{"compound": "fluorinated monoclinic HfO2(-111) at a coverage of 18.3 F nm⁻²", "system": "one impact of a neutral 25 eV Br atom, target at 0 K, bombarded at normal incidence, line of incidence 1.14 Å from F (1.0 Å above the surface) and 1.30 Å from Hf (0.5 Å deep), depth zero at the highest host atom, negative on the vacuum side", "method": "r2SCAN molecular dynamics", "remark": "one trajectory, not a mean", "instantaneous slab kinetic energy (t = 52.5 fs) [eV]": 7.05, "instantaneous slab kinetic energy (t = 60.7 fs) [eV]": 9.85, "instantaneous slab kinetic energy (t = 120.3 fs) [eV]": 8.33, "instantaneous slab kinetic energy (t = 182.3 fs) [eV]": 9.20, "instantaneous slab kinetic energy (t = 215.3 fs) [eV]": 9.22, "instantaneous slab kinetic energy (t = 281.3 fs) [eV]": 9.24}
{"compound": "stepped silicon (001)-(2×1) surface, rebonded SB edge structure, all other surface sites capped by H", "system": "reaction CH3* + H* → CH4(g) (recombinative desorption) at the two atoms of the upper terrace's last dimer (Si-CH3 and Si-H), 4.73 nm² surface cell", "method": "RPBE//r2SCAN+rVV10", "remark": "r2SCAN+rVV10 missed its lab check on barriers; a bare dimer is flat rather than buckled in some state", "forward activation energy [eV]": 2.71, "reverse barrier from the adsorbed products [eV]": 1.19}
{"compound": "HCHO* → HCO* + H* on acac-precovered Ru(0001) (2.5 acac/nm²)", "system": "1.59 nm² cell, acac: acetylacetonate", "method": "harmonic transition-state theory on rev-vdW-DF2", "remark": "this method missed its lab check on clean surfaces' barriers; an adsorbed state may be short-lived", "log₁₀(k_−1/s⁻¹), reverse step, per site with θ = 1 for each reacting adsorbate, T = 300 °C": 5.4}
{"compound": "interstitial H in amorphous SnO2", "method": "HSE06 (relaxed in HSE06)", "remark": "a learned potential made the glass; not checked against measurements; leaves out levels buried in the valence band; some of its traps are shallow in r2SCAN, and may ionise in a larger cell", "spread (standard deviation) across sites of the occupied Kohn–Sham defect state for a hydroxyl next to two trapped electrons, charge state -1 [eV]": 0.43}
{"compound": "the aqueous cleavage of the Hf-O bond of Hf(OH)3-OZr(OH)3 (a cluster model of doped or mixed HfO2) by H3PO4", "system": "3 further explicit waters, etchant at 1 mol/L, a path on which the metal first binds the new group", "method": "LC-ωPBE-D3(BJ)/SMD//B3LYP-D4", "remark": "this method missed its lab check; the change with temperature is unreliable; the metal has fewer neighbors than in many solids, so may react far more easily than its film; the metal may hold too few waters; ωB97M-V's barriers on metals are below measured ones; forms with a further bridge, which can be much lower, were left out", "log10 of the pseudo-first-order Eyring rate constant per bond in s⁻¹ at 80 °C and 1 mol/L etchant": 3.8, "log10 of the pseudo-first-order Eyring rate constant per bond in s⁻¹ at 160 °C and 1 mol/L etchant": 5.4}
{"compound": "bare Cu(111)", "system": "one impact of a neutral 25 eV Xe atom, incident along the normal, on a line that passes 0.71 Å from Cu at the top and 1.90 Å from Cu at the top, slab at 0 K, depths below the host's highest atom, negative above it", "method": "r2SCAN molecular dynamics", "remark": "one trajectory, not a mean", "instantaneous depth of the bombarding particle 1.3 fs into the trajectory [Å]": -4.32, "instantaneous depth of the bombarding particle 11.6 fs into the trajectory [Å]": -3.70, "instantaneous depth of the bombarding particle 22.3 fs into the trajectory [Å]": -3.05, "instantaneous depth of the bombarding particle 33 fs into the trajectory [Å]": -2.40, "instantaneous depth of the bombarding particle 44.2 fs into the trajectory [Å]": -1.75, "instantaneous depth of the bombarding particle 51.9 fs into the trajectory [Å]": -1.38}
{"compound": "reaction of 5 Mo(CO)6 with 3 SiH4, both gaseous, to give solid Mo5Si3 plus 30 CO and 6 H2 in the gas phase", "method": "optB88-vdW//rev-vdW-DF2", "remark": "this method missed its lab check, putting depositions too far uphill", "E_elec(products) − E_elec(reactants) [eV]": 22.32, "reaction free energy at 200 °C with each gas at 1 bar [eV]": 2.00, "reaction free energy at 300 °C with each gas at 1 bar [eV]": -1.86, "reaction free energy at 400 °C with each gas at 1 bar [eV]": -5.67}
{"compound": "amorphous GaZnO_x (Ga/Zn = 1/2)", "system": "Ga atom (bonded to 4 O; 3.36 Å from the defect) at an O vacancy (charge +2; the missing O was bonded to 2 Ga and 1 Zn; nearest metals Zn at 2.8 Å, Ga at 2.9 Å, Ga at 3.0 Å, Zn at 3.0 Å and Ga at 3.3 Å)", "method": "DFT-r2SCAN", "remark": "not checked against measurements; a learned potential made the glass; includes a lasting rearrangement of the glass; without the cell's charged background, about 0.2 eV higher per unit of positive charge; with the core hole its sign may differ", "initial-state gallium 1s core-electron binding energy minus its mean value in the film without defects [eV]": -0.07, "initial-state Ga 1s core-level binding energy shift relative to the same atom in the defect-free structure [eV]": 0.13}
{"compound": "a-In–Ga–Zn–O with cation ratio In:Ga:Zn = 3:1:1", "system": "O atom (bonded to 2 In and 1 Ga; 3.39 Å from the defect) at an O vacancy holding two H (charge 0; as two H on metals; the missing O was bonded to 4 In; nearest metals In at 2.1 Å, In at 2.2 Å, In at 2.4 Å, In at 2.6 Å and In at 3.8 Å)", "method": "LAK on r2SCAN geometries", "remark": "such values missed their lab check; a learned potential made the glass; the structure isn't a minimum in HSE06", "C_Q(¹⁷O) [MHz]": 4.82}
{"compound": "hydroxylated (101) surface of α-cristobalite SiO2, 4.9 OH nm⁻², all single silanols", "system": "reaction O-Ni(acac)* + H2 → O-NiH* + Hacac (co-reactant's ligand exchange; following O-H* + Ni(acac)2 → O-Ni(acac)* + Hacac; the grafted Ni is bonded to one O and one OH of the surface), 1.63 nm² surface cell", "method": "transition-state theory on HSE06-D3(BJ)//r2SCAN+rVV10", "remark": "r2SCAN+rVV10 missed its lab check on barriers; the products lie above the transition state", "lg(r/s⁻¹) per free surface site, gas → TS, 1 Torr, 100 °C": -15.2, "lg(r/s⁻¹) per free surface site, gas → TS, 1 Torr, 200 °C": -11.3, "lg(r/s⁻¹) per free surface site, gas → TS, 1 Torr, 300 °C": -8.7, "lg(r/s⁻¹) per free surface site, gas → TS, 1 Torr, 400 °C": -6.9}
{"compound": "alpha-aluminum oxide", "system": "carbon at the aluminum position paired with carbon at the aluminum position, charge +4, Ci symmetry, local vibrational mode: the highest of 6, shared by the defect's C and C", "method": "DFT-r2SCAN", "remark": "its lab check passed, but had no case like this", "harmonic vibrational frequency shift on substituting ¹³C for both ¹²C atoms of the defect [cm^-1]": -42.1}
{"compound": "Co-for-Si substitution at the (112)[1-10] symmetric tilt grain boundary in WSi2 with the C11b structure", "system": "solute coverage of one atom per 0.82 nm²", "method": "DFT-r2SCAN", "remark": "not checked against measurements; the solute relaxes over 1 Å off that site", "energy change on moving the solute from a substitutional site in bulk WSi2 to the most stable segregation site [eV]": -1.03}
{"compound": "aluminum nitride", "system": "hafnium at the aluminum position paired with interstitial hydrogen, charge +1, spin 1/2, about Cs symmetry, nucleus: Al with 4 N at 1.88 to 1.90 Å, 4.06 Å from the atom with the most spin", "method": "DFT-HSE06", "remark": "this charge is never the stable one", "²⁷Al CQ [MHz]": 3.23, "asymmetry parameter η": 0.04, "spin density integrated over the atom's Voronoi cell [electrons]": 0.009, "net s-electron spin within the atom's projector augmented-wave sphere [electrons]": 0.002, "p contribution to the site's PAW-sphere spin magnetisation [electrons]": 0.005, "d-orbital spin population in the atom's PAW sphere [electrons]": 0.002}
{"compound": "monoclinic zirconium dioxide", "system": "chlorine at the oxygen position paired with tantalum at the zirconium position, charge -1, spin 1/2, on the O site with 3 Zr at a mean 2.09 Å, about C1 symmetry, nucleus: O with 3 Zr at 2.08 to 2.27 Å and 1 Ta at 2.16 Å, 2.16 Å from the atom with the most spin", "method": "DFT-HSE06", "remark": "this charge is never the stable one", "¹⁷O A-tensor eigenvalue of smallest magnitude [MHz]": 2.05, "¹⁷O HFC principal value Aii (second largest in magnitude) [MHz]": 7.14, "oxygen-17 hyperfine interaction tensor eigenvalue farthest from zero [MHz]": -8.27, "core-polarization contribution to the ¹⁷O isotropic hyperfine coupling constant [MHz]": 1.90}
{"compound": "4H-SiC", "space_group": "P63mc", "system": "B on C's site next to vanadium (V, which isn't a vacancy) on Si's site, 4H polytype, charge -1, spin 1/2, on the quasi-cubic site of C and the quasi-cubic site of Si, about Cs symmetry, nucleus: B with 3 Si at 1.92 to 1.93 Å and 1 V at 2.00 Å, part of the defect, 2.0 Å from the atom with the most spin", "method": "DFT-HSE06", "remark": "a mean over unlike nuclei or directions; sensitive to the k-mesh", "CQ(¹¹B) [MHz]": 0.15, "spin density integrated over the atom's Voronoi cell [electrons]": -0.039, "net s-electron spin within the atom's projector augmented-wave sphere [electrons]": -0.006, "p contribution to the site's PAW-sphere spin magnetisation [electrons]": -0.030}
{"compound": "β-silicon nitride", "system": "carbon at the silicon position paired with germanium at the silicon position, charge -1, spin 1/2, about C1 symmetry, nucleus: C with 3 N at 1.43 to 1.45 Å, part of the defect and with the most spin", "method": "DFT-HSE06", "¹³C Fermi contact term a [MHz]": 161, "¹³C anisotropic hyperfine parameter b (A∥ = a + 2b) [MHz]": 75.1, "spin density integrated over the atom's Voronoi cell [electrons]": 0.616, "net s-electron spin within the atom's projector augmented-wave sphere [electrons]": 0.036, "p contribution to the site's PAW-sphere spin magnetisation [electrons]": 0.392}